Relaxed structures from a DFT study of interstitial H near the interface of Al2O3 on cation-terminated In0.5Ga0.5As(001)

They can include metastable forms and reference structures, such as a clean host or a free molecule. Learned potentials proposed many of the starting structures, and made any amorphous part.

A periodic cell (Al58As48Ga28H3In28O98, charge +1), relaxed in r2SCAN:
263
Lattice="11.849 0 0 0 11.7451 0 0.4268 0.5867 31.418" pbc="T T T"
In 6.545 5.628 0.018
In 0.478 0.111 0.06
Ga 9.112 3.134 0.101
O 7.904 10.602 0.131
Ga 2.676 3.309 0.235
In 11.451 6.604 0.276
In 6.155 0.062 0.456
Ga 2.928 9.169 0.861
Ga 8.998 9.278 0.85
As 4.406 4.737 1.51
As 7.672 1.809 1.66
As 10.28 4.708 1.661
As 7.559 7.466 1.744
As 1.706 1.663 1.823
As 1.573 7.463 1.831
As 10.574 10.778 1.888
As 4.449 10.627 2.006
In 0.076 3.216 3.112
In 5.949 3.268 3.07
Ga 9.047 0.365 3.221
Ga 3.136 6.078 3.181
Ga 8.91 6.071 3.238
In 6.026 8.959 3.277
In 0.11 9.112 3.312
Ga 3.035 0.346 3.39
As 1.723 4.628 4.625
As 7.667 10.534 4.619
As 4.493 1.795 4.713
As 10.34 1.836 4.71
As 7.55 4.623 4.69
As 4.366 7.586 4.729
As 10.327 7.566 4.67
As 1.718 10.541 4.79
In 6.069 0.24 6.118
Ga 3.07 3.212 6.145
In 0.133 6.12 6.099
Ga 8.99 9.068 6.118
In 11.919 0.305 6.151
Ga 8.953 3.222 6.174
In 6.008 6.131 6.16
Ga 3.06 9.074 6.219
As 1.705 1.748 7.619
As 7.625 1.716 7.638
As 4.416 4.665 7.635
As 10.364 4.679 7.602
As 1.685 7.588 7.637
As 7.619 7.621 7.608
As 10.338 10.538 7.604
As 4.456 10.551 7.628
Ga 9.009 6.153 9.043
Ga 8.991 0.245 9.085
Ga 3.07 0.271 9.063
In 6.022 3.196 9.085
In 11.941 3.199 9.084
Ga 3.058 6.126 9.079
In 6.027 9.072 9.098
In 11.922 9.068 9.073
As 7.656 4.685 10.518
As 1.681 10.547 10.519
As 4.426 1.728 10.555
As 10.364 1.705 10.563
As 1.677 4.691 10.555
As 4.439 7.565 10.553
As 10.352 7.583 10.568
As 7.632 10.527 10.573
Ga 3.029 9.044 11.93
In 11.958 0.238 12.045
In 6.064 0.296 12.016
Ga 3.047 3.216 11.967
Ga 9.004 3.213 11.977
In 6.095 6.143 12.021
Ga 8.977 9.03 12.018
In 11.954 6.14 12.063
As 4.409 10.492 13.342
As 4.478 4.636 13.426
As 1.681 1.797 13.47
As 7.652 1.807 13.479
As 10.364 4.635 13.524
As 1.692 7.65 13.521
As 10.328 10.479 13.488
As 7.658 7.586 13.581
Ga 3.083 11.982 14.738
Ga 3.177 6.17 14.818
Ga 9.003 0.285 14.874
In 5.988 9.141 14.9
In 5.983 3.172 14.993
Ga 8.961 5.995 15.026
In 11.863 9.026 15.037
In 11.89 3.151 15.051
As 2 4.534 16.241
As 1.622 10.706 16.244
As 4.552 1.404 16.312
As 7.463 10.781 16.3
As 4.503 7.561 16.395
As 10.36 1.574 16.509
As 7.62 4.536 16.543
As 10.325 7.469 16.601
H 1.409 5.439 17.299
Ga 2.862 9.001 17.426
Ga 8.741 9.152 17.508
Ga 3.167 2.814 17.643
In 6.424 6.458 17.822
In 0.429 0.52 18.037
Ga 8.879 2.837 18.009
O 1.467 7.991 18.216
In 6.112 0.398 18.307
O 7.391 8.182 18.412
O 1.615 2.201 18.542
In 11.871 6.476 18.541
O 7.87 1.512 18.933
O 4.391 3.336 18.938
H 9.663 3.738 19.002
O 2.844 10.016 19.089
O 8.77 10.189 19.13
O 3.435 6.043 19.497
O 4.326 0.724 19.584
Al 1.375 9.056 19.618
O 0.675 4.748 19.709
O 5.755 10.288 19.677
Al 4.62 4.846 19.791
O 6.12 5.829 19.809
Al 7.244 9.323 19.785
O 11.506 9.349 19.871
Al 1.15 3.062 20.017
O 11.697 11.787 19.968
Al 10.208 10.69 20.147
Al 4.061 10.81 20.147
Al 4.397 2.261 20.582
O 11.686 6.983 20.589
Al 8.038 1.499 20.759
O 11.495 2.567 20.797
O 6.296 2.215 20.9
O 2.6 2.995 21.039
Al 3.124 6.825 20.976
O 2.247 8.315 20.961
O 9.612 0.534 21.114
O 7.212 8.235 21.213
Al 0.464 5.528 21.292
O 4.775 4.03 21.378
Al 6.222 6.73 21.377
Al 10.996 8.418 21.425
O 9.585 9.606 21.442
O 8.585 3.126 21.499
Al 11.461 0.906 21.653
O 3.217 10.621 21.79
Al 10.311 3.314 21.947
Al 6.731 3.708 21.921
O 7.374 11.935 21.912
O 2.137 5.676 21.966
O 4.567 6.948 21.982
O 4.321 1.206 22.163
O 10.96 4.934 22.267
O 1.292 0.95 22.383
Al 3.088 4.1 22.427
O 6.94 5.458 22.381
O 9.901 7.453 22.529
Al 8.489 8.59 22.532
Al 2.186 9.256 22.483
Al 6.008 1.095 22.61
O 0.369 9.092 22.558
Al 9.013 11.502 22.81
Al 2.898 12.101 22.833
O 10.896 11.462 23.031
O 11.045 2.31 23.217
O 6.538 2.703 23.361
Al 10.28 6.071 23.531
O 1.626 3.768 23.596
O 2.911 8.114 23.644
O 4.179 4.762 23.693
O 8.564 9.994 23.699
Al 1.089 2.074 23.797
Al 3.835 6.572 23.819
O 8.859 1.19 23.937
O 7.614 7.711 23.856
Al 11.85 10.272 23.851
Al 7.255 6.016 24.077
O 1.847 10.367 24.073
O 8.951 5.203 24.257
O 6.192 0.463 24.37
O 2.828 1.305 24.358
O 11.784 6.381 24.441
Al 7.351 1.783 24.606
Al 1.206 5.122 24.736
O 5.324 6.82 24.725
Al 10.338 1.68 24.892
Al 2.441 9.002 25.109
Al 8.198 8.954 25.12
O 12.118 1.45 25.224
Al 5.054 4.623 25.242
O 11.051 9.574 25.247
O 6.809 4.776 25.258
O 2.659 5.952 25.251
O 6.379 9.551 25.403
O 9.507 7.572 25.554
Al 8.553 4.145 25.711
Al 11.436 7.788 25.715
O 10.264 3.363 25.763
Al 3.714 1.455 25.892
Al 5.429 8.162 25.903
Al 6.096 11.229 25.852
O 4.65 3.012 25.967
O 7.854 2.521 26.071
O 1.277 8.329 26.215
O 3.763 8.756 26.224
O 9.77 0.5 26.26
O 1.062 4.302 26.307
O 4.588 11.793 26.538
O 8.617 9.701 26.714
Al 10.306 10.514 26.714
Al 0.759 1.053 26.842
O 4.557 5.351 26.899
Al 2.647 5.103 27.027
O 2.414 1.488 27.127
Al 11.437 3.67 27.086
Al 9.406 6.649 27.057
O 11.172 6.568 27.051
O 6.604 7.463 27.08
O 12.117 11.179 27.068
O 6.965 12.053 27.2
O 8.756 5.035 27.258
Al 8.482 1.27 27.364
Al 2.629 8.095 27.604
Al 4.885 3.657 27.741
O 11.564 2.072 27.863
O 1.944 6.452 27.982
Al 7.654 8.827 28.049
Al 5.628 6.324 28.126
O 3.131 3.806 28.211
O 10.846 9.447 28.216
O 4.194 7.551 28.408
O 6.078 9.701 28.445
Al 5.439 12.097 28.36
O 4.939 2.084 28.468
O 8.832 2.654 28.54
O 6.297 4.606 28.472
Al 12.134 6.204 28.452
O 8.89 7.457 28.47
Al 12.234 10.415 28.625
Al 8.042 4.21 28.724
O 11.77 4.493 28.684
O 1.982 9.522 28.69
Al 3.105 1.949 28.763
O 9.259 12.033 28.804
O 3.735 11.897 29.149
Al 10.568 1.414 29.224
Al 5.214 8.557 29.436
Al 10.016 8.468 29.467
O 8.458 9.49 29.534
O 6.213 7.108 29.743
O 11.455 7.179 29.684
O 11.763 11.774 29.72
Al 3.045 10.469 29.767
Al 8.1 11.152 29.79
O 6.544 12.02 29.831
O 1.738 2.129 29.917
Al 0.654 3.534 30.02
O 8.346 4.742 30.436
O 10.907 2.676 30.568
O 4.197 9.373 30.589
H 4.144 3.252 30.683
O 1.504 4.651 31.067
O 10.483 8.81 31.186
O 2.152 10.774 31.25

A periodic cell (Al58As48Ga28H3In28O98, charge +1), relaxed in r2SCAN:
263
Lattice="11.849 0 0 0 11.7451 0 0.4268 0.5867 31.418" pbc="T T T"
In 6.542 5.642 0.019
In 0.483 0.119 0.063
Ga 9.109 3.145 0.103
O 7.896 10.604 0.141
Ga 2.68 3.322 0.243
In 11.445 6.616 0.277
In 6.15 0.07 0.465
Ga 2.928 9.175 0.857
Ga 8.995 9.286 0.859
As 4.403 4.752 1.515
As 7.667 1.821 1.661
As 10.274 4.721 1.663
As 7.553 7.476 1.748
As 1.703 1.675 1.827
As 1.566 7.475 1.83
As 10.572 10.79 1.888
As 4.44 10.636 2.008
In 0.069 3.227 3.113
In 5.943 3.279 3.074
Ga 9.043 0.377 3.22
Ga 3.125 6.092 3.184
Ga 8.902 6.082 3.243
In 6.019 8.969 3.279
In 0.105 9.123 3.315
Ga 3.027 0.356 3.394
As 1.709 4.644 4.625
As 7.66 10.547 4.615
As 4.484 1.807 4.716
As 10.331 1.851 4.711
As 7.541 4.637 4.694
As 4.354 7.601 4.729
As 10.317 7.58 4.673
As 1.707 10.555 4.795
In 6.063 0.25 6.119
Ga 3.057 3.228 6.142
In 0.116 6.132 6.106
Ga 8.978 9.084 6.12
In 11.907 0.32 6.153
Ga 8.943 3.236 6.177
In 5.994 6.145 6.162
Ga 3.05 9.088 6.222
As 7.616 1.73 7.638
As 1.687 1.772 7.616
As 4.399 4.678 7.632
As 10.343 4.695 7.612
As 1.673 7.601 7.638
As 7.601 7.639 7.608
As 4.447 10.566 7.629
As 10.323 10.556 7.604
Ga 3.06 0.299 9.051
Ga 8.982 0.265 9.091
In 6.006 3.207 9.079
In 11.923 3.217 9.093
Ga 3.042 6.135 9.081
Ga 8.979 6.17 9.05
In 6.009 9.082 9.106
In 11.906 9.082 9.067
As 7.615 4.7 10.524
As 1.67 10.578 10.493
As 10.345 1.729 10.579
As 4.407 1.752 10.559
As 1.662 4.707 10.565
As 4.419 7.568 10.558
As 10.334 7.599 10.558
As 7.612 10.551 10.57
Ga 3.001 9.067 11.9
In 6.048 0.322 12.016
In 11.97 0.266 12.037
Ga 3.037 3.239 11.983
Ga 8.971 3.244 11.986
Ga 8.96 9.051 12.002
In 6.041 6.127 12.053
In 11.925 6.155 12.063
As 4.397 10.491 13.32
As 10.339 10.501 13.449
As 1.697 1.809 13.49
As 7.601 1.851 13.498
As 10.344 4.645 13.527
As 4.393 4.667 13.506
As 7.661 7.57 13.546
As 1.639 7.719 13.489
Ga 3.063 11.945 14.736
Ga 9.031 0.325 14.806
Ga 3.03 6.228 14.844
In 5.964 9.088 14.838
In 11.906 3.176 15.041
In 5.959 3.247 15.057
Ga 9.004 6.063 15.05
In 11.78 9.01 15.056
As 7.597 10.646 16.156
As 1.57 10.716 16.223
As 4.636 1.305 16.297
As 1.547 4.941 16.327
As 4.478 7.574 16.374
As 10.335 1.613 16.48
As 7.635 4.584 16.564
As 10.365 7.431 16.686
H 2.604 4.109 17.005
Ga 2.878 9.061 17.389
Ga 8.776 9.084 17.534
In 6.387 6.483 17.826
In 0.333 0.501 18.016
Ga 8.892 2.879 18.014
In 6.42 11.981 18.089
Ga 3.423 1.962 18.183
O 1.519 8.02 18.16
In 0.405 6.255 18.357
O 7.324 8.233 18.412
O 1.619 2.088 18.601
O 7.907 1.516 18.933
O 4.429 3.266 19.02
H 9.688 3.744 19.023
O 2.837 10.038 19.068
O 8.735 10.226 19.109
O 3.403 5.994 19.507
O 4.048 0.821 19.604
Al 1.369 9.023 19.584
O 5.762 10.445 19.643
O 0.746 4.648 19.747
Al 4.606 4.808 19.798
O 6.088 5.828 19.804
Al 7.215 9.367 19.791
O 11.51 9.351 19.831
O 11.671 11.775 19.962
Al 1.185 2.985 20.073
Al 10.201 10.668 20.14
Al 4.012 10.865 20.124
O 11.768 6.958 20.464
Al 4.43 2.283 20.712
Al 8.036 1.476 20.767
O 11.496 2.526 20.811
O 6.301 2.179 20.932
O 2.275 8.311 20.926
Al 3.122 6.808 20.98
O 9.601 0.51 21.122
O 2.628 2.967 21.113
O 7.173 8.259 21.203
Al 0.471 5.52 21.25
Al 11.016 8.355 21.337
O 4.798 4.033 21.42
Al 6.215 6.724 21.372
O 9.589 9.542 21.386
O 8.588 3.107 21.504
Al 11.456 0.874 21.648
O 3.205 10.614 21.769
Al 10.321 3.297 21.946
Al 6.75 3.694 21.939
O 7.384 11.905 21.93
O 2.133 5.676 21.984
O 4.565 6.935 21.983
O 4.354 1.133 22.19
O 10.976 4.921 22.239
O 1.288 0.936 22.387
O 6.956 5.454 22.369
Al 2.182 9.239 22.449
Al 3.071 4.116 22.467
O 9.912 7.407 22.468
Al 8.509 8.57 22.5
O 0.364 9.057 22.515
Al 6.036 1.058 22.651
Al 9.015 11.505 22.825
Al 2.886 12.067 22.852
O 10.895 11.441 23.014
O 11.044 2.309 23.234
O 6.55 2.688 23.379
Al 10.296 6.05 23.5
O 1.622 3.767 23.621
O 2.908 8.113 23.628
O 4.177 4.766 23.716
O 8.593 9.973 23.673
Al 1.085 2.069 23.799
Al 3.835 6.577 23.825
O 7.632 7.703 23.831
Al 11.84 10.233 23.812
O 8.868 1.184 23.956
O 1.84 10.362 24.037
Al 7.281 6.01 24.062
O 8.968 5.192 24.244
O 2.834 1.299 24.361
O 11.779 6.378 24.436
O 6.221 12.196 24.398
Al 7.365 1.782 24.633
Al 1.203 5.129 24.747
O 5.326 6.828 24.725
Al 10.345 1.69 24.909
Al 8.208 8.948 25.103
Al 2.439 9.004 25.09
O 12.124 1.454 25.233
O 11.056 9.569 25.233
Al 5.068 4.633 25.251
O 6.824 4.785 25.253
O 2.653 5.967 25.257
O 6.39 9.548 25.394
O 9.504 7.573 25.552
Al 8.567 4.153 25.715
Al 11.435 7.785 25.707
O 10.273 3.371 25.774
Al 3.722 1.46 25.896
Al 5.431 8.167 25.901
Al 6.111 11.22 25.879
O 4.663 3.016 25.972
O 7.866 2.533 26.088
O 1.279 8.335 26.202
O 3.762 8.771 26.206
O 9.777 0.508 26.276
O 1.065 4.315 26.32
O 4.599 11.8 26.547
O 8.622 9.71 26.697
Al 10.316 10.516 26.704
Al 0.766 1.058 26.848
O 4.562 5.359 26.9
Al 2.651 5.115 27.031
O 2.422 1.496 27.13
Al 11.444 3.678 27.099
O 11.174 6.578 27.051
Al 9.408 6.659 27.059
O 6.609 7.471 27.078
O 12.125 11.181 27.062
O 6.975 12.062 27.217
O 8.76 5.047 27.259
Al 8.491 1.28 27.383
Al 2.629 8.108 27.592
Al 4.889 3.665 27.746
O 11.572 2.078 27.87
O 1.946 6.467 27.984
Al 7.657 8.842 28.037
Al 5.633 6.334 28.125
O 3.136 3.818 28.214
O 10.845 9.458 28.212
O 4.198 7.566 28.391
O 6.076 9.713 28.428
Al 5.44 12.108 28.369
O 4.942 2.094 28.478
O 8.842 2.67 28.55
O 6.301 4.616 28.473
Al 12.136 6.216 28.455
O 8.89 7.471 28.468
Al 12.235 10.422 28.623
Al 8.046 4.223 28.727
O 11.773 4.505 28.694
O 1.984 9.531 28.683
Al 3.107 1.96 28.768
O 9.261 12.051 28.826
Al 10.578 1.424 29.234
O 3.734 11.907 29.153
Al 5.214 8.569 29.426
Al 10.014 8.482 29.466
O 8.454 9.506 29.525
O 6.208 7.119 29.742
O 11.456 7.195 29.683
O 11.772 11.781 29.719
Al 3.044 10.477 29.764
Al 8.1 11.163 29.8
O 6.54 12.025 29.841
O 1.74 2.141 29.92
Al 0.657 3.546 30.03
O 8.346 4.758 30.439
O 10.912 2.686 30.577
O 4.198 9.381 30.582
H 4.146 3.261 30.691
O 1.508 4.664 31.074
O 10.475 8.821 31.186
O 2.15 10.778 31.247

A periodic cell (Al58As48Ga28H3In28O98, charge -1), relaxed in r2SCAN:
263
Lattice="11.849 0 0 0 11.7451 0 0.4268 0.5867 31.418" pbc="T T T"
In 6.531 5.62 0.017
In 0.459 0.107 0.058
Ga 9.098 3.129 0.098
O 7.878 10.586 0.129
Ga 2.665 3.295 0.239
In 11.432 6.595 0.265
In 6.134 0.053 0.458
Ga 8.975 9.265 0.846
Ga 2.911 9.162 0.86
As 4.395 4.719 1.505
As 7.659 1.798 1.653
As 10.268 4.698 1.657
As 7.544 7.451 1.743
As 1.69 1.65 1.823
As 1.557 7.447 1.818
As 10.557 10.759 1.88
As 4.434 10.611 2.009
In 0.059 3.198 3.122
In 5.933 3.249 3.077
Ga 9.031 0.344 3.221
Ga 3.116 6.056 3.179
Ga 8.896 6.056 3.243
In 6.011 8.941 3.287
In 0.09 9.091 3.313
Ga 3.015 0.326 3.395
As 1.709 4.607 4.625
As 7.654 10.514 4.618
As 4.479 1.77 4.713
As 10.325 1.808 4.707
As 7.537 4.604 4.686
As 10.313 7.544 4.672
As 4.351 7.553 4.72
As 1.701 10.515 4.785
In 6.052 0.211 6.134
In 0.114 6.093 6.115
Ga 8.974 9.044 6.133
In 11.901 0.273 6.163
Ga 3.054 3.184 6.157
Ga 8.936 3.194 6.178
In 5.991 6.102 6.174
Ga 3.041 9.037 6.217
As 1.688 1.713 7.617
As 7.612 1.691 7.634
As 4.403 4.63 7.639
As 10.347 4.641 7.599
As 1.67 7.56 7.636
As 7.601 7.593 7.61
As 4.44 10.5 7.616
As 10.326 10.505 7.612
Ga 3.047 0.21 9.062
Ga 8.98 0.224 9.102
In 6.007 3.157 9.109
In 11.918 3.158 9.101
Ga 3.042 6.092 9.093
Ga 8.991 6.116 9.056
In 6.006 9.036 9.123
In 11.905 9.026 9.101
As 4.414 1.646 10.53
As 1.665 4.647 10.546
As 7.642 4.651 10.522
As 1.658 10.512 10.533
As 10.348 1.675 10.581
As 4.414 7.527 10.564
As 10.344 7.524 10.57
As 7.626 10.496 10.561
Ga 3.022 3.122 11.938
In 6.06 0.247 12.039
Ga 8.993 3.197 12.024
In 6.073 6.1 12.046
Ga 2.992 8.992 11.967
Ga 8.973 8.998 12.02
In 11.939 6.071 12.095
In 11.935 11.943 12.091
As 4.398 10.45 13.345
As 4.47 4.503 13.359
As 1.644 1.785 13.488
As 7.641 1.764 13.489
As 7.665 7.547 13.544
As 1.647 7.597 13.54
As 10.306 10.435 13.496
As 10.357 4.593 13.579
Ga 3.103 5.969 14.725
Ga 3.065 11.962 14.731
In 5.978 9.054 14.89
Ga 9.006 12.007 14.924
In 6.009 3.162 15.027
Ga 9.065 6.1 15.099
In 11.746 8.923 15.112
In 11.797 3.034 15.167
As 4.483 7.314 16.189
As 1.656 10.589 16.159
As 4.529 1.399 16.314
As 1.845 4.554 16.309
As 7.426 10.72 16.293
As 7.718 4.493 16.526
As 10.462 1.299 16.615
As 10.398 7.398 16.781
Ga 3.144 9.029 17.276
Ga 8.737 9.09 17.501
Ga 3.116 2.837 17.591
In 6.444 6.421 17.713
Ga 8.951 2.666 17.965
H 4.3 9.756 18.02
O 1.758 8.113 18.227
In 1.395 6.081 18.319
In 0.961 11.893 18.333
In 6.06 12.067 18.299
O 7.274 8.197 18.362
O 1.662 2.123 18.604
O 7.826 1.443 18.933
O 4.322 3.401 18.917
H 9.648 3.583 19.005
O 8.682 10.162 19.149
O 2.287 10.542 19.435
O 3.281 6.058 19.536
O 4.313 0.77 19.609
O 6.006 5.927 19.75
Al 1.303 9.028 19.658
Al 7.14 9.326 19.744
O 0.774 4.68 19.779
Al 4.566 4.894 19.77
O 11.407 9.342 19.752
O 5.659 10.308 19.785
O 11.609 11.793 20.015
Al 1.165 2.988 20.063
Al 10.154 10.684 20.1
Al 3.909 10.878 20.179
Al 4.393 2.317 20.562
O 12.082 7.149 20.614
Al 8.017 1.508 20.741
O 11.495 2.548 20.832
O 6.293 2.272 20.89
O 2.476 8.493 20.929
O 9.571 0.558 21.149
O 2.612 2.985 21.083
Al 3.116 6.906 21.053
O 7.228 8.245 21.186
Al 0.514 5.594 21.254
Al 6.227 6.755 21.335
Al 11.051 8.433 21.342
O 4.759 4.098 21.352
O 8.586 3.15 21.495
O 9.632 9.651 21.47
Al 11.427 0.879 21.644
Al 10.319 3.339 21.926
Al 6.766 3.73 21.899
O 3.321 10.714 21.945
O 7.341 11.976 21.929
O 2.185 5.712 22.03
O 4.593 6.948 21.991
O 4.317 1.35 22.19
O 10.982 4.976 22.185
O 6.97 5.482 22.329
O 1.268 0.967 22.405
Al 3.107 4.111 22.434
O 9.938 7.458 22.448
Al 8.519 8.615 22.485
O 0.412 9.208 22.459
Al 2.239 9.353 22.49
Al 5.994 1.151 22.603
Al 2.92 0.474 22.835
Al 8.989 11.528 22.803
O 10.87 11.528 23.102
O 11.023 2.392 23.26
O 6.547 2.754 23.359
Al 10.31 6.079 23.457
O 1.625 3.79 23.601
O 2.899 8.126 23.635
O 4.192 4.767 23.707
O 8.544 10.01 23.685
Al 1.042 2.113 23.792
Al 3.827 6.577 23.806
O 7.638 7.718 23.819
Al 11.846 10.291 23.824
O 8.834 1.208 23.955
Al 7.31 6.019 24.022
O 1.807 10.355 24.136
O 8.99 5.208 24.218
O 6.159 0.514 24.379
O 2.815 1.346 24.383
O 11.778 6.396 24.425
Al 7.334 1.819 24.605
Al 1.205 5.14 24.724
O 5.305 6.834 24.731
Al 10.329 1.684 24.877
Al 2.412 8.987 25.111
Al 8.187 8.964 25.092
O 12.109 1.484 25.236
Al 5.08 4.664 25.239
O 6.839 4.819 25.234
O 11.041 9.567 25.22
O 2.653 5.966 25.257
O 6.364 9.566 25.395
O 9.488 7.584 25.555
Al 8.567 4.161 25.695
Al 11.418 7.789 25.702
O 10.251 3.368 25.782
Al 6.088 11.251 25.838
Al 3.72 1.482 25.895
Al 5.41 8.176 25.892
O 4.671 3.038 25.97
O 7.838 2.549 26.079
O 1.257 8.316 26.231
O 3.742 8.759 26.229
O 9.766 0.507 26.264
O 1.055 4.322 26.303
O 4.587 11.812 26.549
O 8.605 9.713 26.694
Al 10.301 10.515 26.684
Al 0.763 1.058 26.834
O 4.56 5.369 26.902
Al 2.645 5.116 27.015
O 11.156 6.567 27.041
Al 9.393 6.659 27.049
O 2.416 1.5 27.132
Al 11.44 3.668 27.08
O 6.584 7.487 27.083
O 12.114 11.183 27.053
O 8.742 5.05 27.25
O 6.963 12.062 27.197
Al 8.477 1.284 27.355
Al 2.616 8.098 27.605
Al 4.884 3.669 27.736
O 11.571 2.074 27.867
O 1.939 6.452 27.989
Al 7.643 8.845 28.029
Al 5.619 6.339 28.126
O 3.129 3.819 28.206
O 10.836 9.453 28.2
Al 12.124 6.205 28.438
O 4.181 7.56 28.418
O 6.069 9.717 28.449
Al 5.432 12.106 28.352
O 4.934 2.096 28.47
O 8.837 2.666 28.536
O 6.293 4.618 28.474
O 8.876 7.467 28.462
Al 12.223 10.421 28.609
Al 8.039 4.219 28.713
O 11.763 4.496 28.682
O 1.972 9.531 28.69
Al 3.102 1.961 28.764
O 9.245 12.049 28.811
Al 10.561 1.421 29.215
O 3.729 11.906 29.154
Al 5.207 8.568 29.436
Al 10.004 8.476 29.452
O 8.451 9.504 29.515
O 6.202 7.116 29.747
O 11.447 7.184 29.669
O 11.755 11.774 29.711
Al 3.035 10.478 29.766
Al 8.086 11.161 29.785
O 6.532 12.033 29.829
O 1.731 2.132 29.914
Al 0.645 3.534 30.015
O 8.339 4.744 30.43
O 10.901 2.675 30.566
O 4.188 9.381 30.587
H 4.125 3.23 30.681
O 1.497 4.645 31.066
O 10.461 8.802 31.175
O 2.14 10.774 31.25
